DFT results

amorphous Al$_{2}$O$_{3}$ film surface with an areal OH density of 7.2/nm², reaction O-H* + Ru(EtCp)(dmpd) → O-Ru(dmpd)* + EtCpH (Ru(EtCp)(dmpd) = (2,4-dimethylpentadienyl)(ethylcyclopentadienyl)ruthenium), 1.11 nm² surface unit cell; optB88-vdW//r2SCAN+rVV10 (remark: r2SCAN+rVV10 missed its lab check on barriers; crowded by its periodic images; one patch of a glass that a learned potential made; the slab has a lower form); activation barrier (from the adsorbed state): 1.62 eV; transition-state energy (relative to the separated reactants): 0.19 eV
AlN (10-10) surface, otherwise clean, reaction In(CH3)3(g) + NH2* → NH(In(CH3)2)* + CH4(g) (exchange with a surface group; the two bonds swap partners) at a surface Al atom, neighbouring N atom carrying H, lateral cell area 1.23 nm²; ωB97M-V//r2SCAN+rVV10 (remark: not checked against measurements; the reference surface relaxed to a lower form; the surface rearranged as it relaxed); activation barrier (from the adsorbed state): 2.00 eV; transition-state energy (relative to the separated reactants): -0.48 eV
mono-Cl-terminated Ge(100)-(2×1) (one Cl bonded to each dimer atom), etch step (*Ge)GeCl3 + *Ge-Cl → *Ge-*Ge + GeCl4(g), where the two that stay were already bonded before the step (GeCl4 leaving, with a neighbour's Cl; once the site has reacted with 2 HCl), surface unit cell of 1.28 nm²; rev-vdW-DF2//r2SCAN+rVV10 (remark: r2SCAN+rVV10 missed its lab check on barriers; includes the strain of a crowded layer); activation barrier: 0.97 eV; reverse barrier (from the adsorbed products): 0.41 eV
bare silicon (001) wafer surface, 2×1 reconstructed, reaction AsH3(g) → AsH2* + H* (dissociative adsorption) at neighbouring atoms of two dimers in one row (bare Ge and bare Ge), surface cell area 2.36 nm²; RPBE//r2SCAN+rVV10 (remark: r2SCAN+rVV10 missed its lab check on barriers; a state with two lone dangling bonds may have a lower, spin-polarized form); activation barrier (from the adsorbed state): 0.49 eV; transition-state energy (relative to the separated reactants): 0.21 eV; reverse barrier: 1.05 eV
β-Si$_{3}$N$_{4}$(0001) with mixed NH$_{2}$ (6.0 per nm²) and NH (6.0 per nm²) termination, reaction N-Hf(NMe2)3* + N2H4 → N-Hf(NMe2)2(NHNH2)* + HNMe2 (co-reactant's ligand exchange; following N-H* + Hf(NMe2)4 → N-Hf(NMe2)3* + HNMe2; the grafted Hf is bonded to one NH and one NH2 of the surface), surface cell area 1.50 nm²; HSE06-D3(BJ)//r2SCAN+rVV10 (remark: r2SCAN+rVV10 missed its lab check on barriers; a higher saddle may lie on the way); activation barrier (from the adsorbed state): 1.24 eV; transition-state energy (relative to the separated reactants): 0.35 eV; reverse barrier (from the adsorbed products): 0.95 eV
OH-covered a-SiO$_{2}$ with 4.1 OH nm⁻², reaction O-H* + O-BCl2* → (O)2BCl* + HCl (later ligand exchange; following O-H* + BCl3 → O-BCl2* + HCl; the grafted B is bonded to one O and one OH of the surface), surface cell area 1.45 nm²; ωB97M-V//r2SCAN+rVV10 with a CCSD(T) cluster correction (remark: r2SCAN+rVV10 missed its lab check on barriers; one patch of a glass that a learned potential made); activation barrier: 0.67 eV; reverse barrier (from the adsorbed products): 1.03 eV
OH-covered a-InGaZnO$_{4}$ with 6.9 OH nm⁻², reaction O-AlMe(OiPr)* + H2O → O-Al(OH)(OiPr)* + CH4 (co-reactant's ligand exchange; following O-H* + AlMe2(OiPr) → O-AlMe(OiPr)* + CH4; the grafted Al is bonded to two O of the surface), surface cell area 1.16 nm²; rev-vdW-DF2//r2SCAN+rVV10 (remark: r2SCAN+rVV10 missed its lab check on barriers; one patch of a glass that a learned potential made); activation barrier (from the adsorbed state): 1.28 eV; transition-state energy (relative to the separated reactants): 0.47 eV; reverse barrier (from the adsorbed products): 1.96 eV
mono-H-terminated Si(111), one H per top-layer Si, etch step (*Si)SiF3 + HF(g) → *SiH + SiF4(g) (HF breaking the last Si-Si back bond; once the site has reacted with 2 HF), surface unit cell of 1.15 nm²; r2SCAN+rVV10 (remark: this method missed its lab check on barriers); activation barrier (from the adsorbed state): 1.53 eV; transition-state energy (relative to the separated reactants): 1.28 eV; reverse barrier (from the adsorbed products): 3.30 eV
bare W(110) surface, reaction Ru(EtCp)(NC4H4) → C11H12NRu* + H* (by C-H scission; Ru(EtCp)(NC4H4) = (ethylcyclopentadienyl)(pyrrolyl)ruthenium), 1.13 nm² surface unit cell; r2SCAN+rVV10 (remark: this method missed its lab check on barriers; crowded by its periodic images; the adsorbed molecule has a nearly broken bond); activation barrier (from the adsorbed state): 1.45 eV
H-covered 4H-SiC(000-1), reaction CH3(g) + H* → CH4(g) (abstraction by a radical) at a surface C atom, surface cell area 0.98 nm²; RPBE//r2SCAN+rVV10 (remark: r2SCAN+rVV10 missed its lab check on barriers); activation barrier (from the adsorbed state): 0.34 eV; transition-state energy (relative to the separated reactants): 0.38 eV; reverse barrier (from the adsorbed products): 0.75 eV; overall barrier (largest rise from any state to a later one, desorption included): 0.38 eV
α-AlF3(01-12) with one added AlF3 unit, ligand transfer F* + SiCl4 → Cl* + SiFCl3, which hands Cl to the added Al atom (originally bonded to 5 F; already with 2 Cl in place of as many F), 1.92 nm² cell; RPBE//r2SCAN+rVV10 (remark: r2SCAN+rVV10 missed its lab check on barriers; a higher saddle may lie on the way; the barrier may be largely the molecule's release from another site); activation barrier (from the adsorbed state): 0.85 eV; transition-state energy (relative to the separated reactants): 1.37 eV
amorphous Ta$_{2}$O$_{5}$ film surface with an areal OH density of 4.7/nm², reaction HfCp(OMe)3 → HfC8H14O3(H)* (in which the surface's O-H bond parts, with what it took from the surface in brackets; HfCp(OMe)3 = (cyclopentadienyl)trimethoxohafnium), 1.27 nm² surface unit cell; HSE06-D3(BJ)//r2SCAN+rVV10 (remark: r2SCAN+rVV10 missed its lab check on barriers; from a constrained structure, not a true saddle; includes a rearrangement of the surface; one patch of a glass that a learned potential made; the slab has a lower form); activation barrier (from the adsorbed state): 0.07 eV